Simulation summary

- solid In2I6, molecular crystal, space group P21/c, 2 formula units per primitive cell, hypothetical packing copied from the Ga analogue: rev-vdW-DF2 (remark: the real compound may be bridged, and far less volatile) mean In-I bond length 2.792 Å, intermolecular d_min(I···I) 3.98 Å